Simulation summary

Within HSE12, FeRh4ZnPb2 (space group P4/mmm) is found to have a calculated E_gap of 0.00 eV.

Within HSE06, VMo3 (space group Fm-3m) (at 2.5 GPa) is found to have a calculated E_gap of 0.00 eV.